* GaSn4 (C2/m): DFT (r2SCAN) N(E_F) 0.48 per eV per atom
* Fr2MoI6 (Fm-3m): r²SCAN+U+rVV10 N(E_F) 1.26 per eV per atom
* barium titanium selenide (P6_3/mmc): r²SCAN+rVV10 N(E_F) 0.22 per eV per atom
* Sr2Au4Ga3Al (P-4m2): DFT (r2SCAN) N(E_F) 0.41 per eV per atom
* MoCrRuPt (Pmmm): DFT (r2SCAN) N(E_F) 0.72 per eV per atom
* La5PSe4 (I4/mmm): r²SCAN+rVV10 N(E_F) 0.53 per eV per atom
* Pd5AgBi2 (I4/mmm): DFT (r2SCAN) N(E_F) 0.38 per eV per atom
* NdGa2 (P6/mmm): DFT (r2SCAN) N(E_F) 0.40 per eV per atom
* Ba2Mg12Ag5 (R-3m): DFT (r2SCAN) N(E_F) 0.44 per eV per atom
* Sr4Pd4Si (P42/n): DFT (r2SCAN) N(E_F) 0.45 per eV per atom
* Ti4CuSnN2 (P-6m2): DFT (r2SCAN) N(E_F) 0.35 per eV per atom
* Fe2Co4GaSi (R-3m): DFT (r2SCAN) N(E_F) 0.16 per eV per atom
* Rh2CuZn (C2/m): DFT (r2SCAN) N(E_F) 0.83 per eV per atom
* PtTi6N4 (Cmcm): DFT (r2SCAN) N(E_F) 0.45 per eV per atom
* Mn6SiB2 (Immm): DFT (r2SCAN) N(E_F) 0.44 per eV per atom
* Ca2Rh2As (Fdd2): DFT (r2SCAN) N(E_F) 0.32 per eV per atom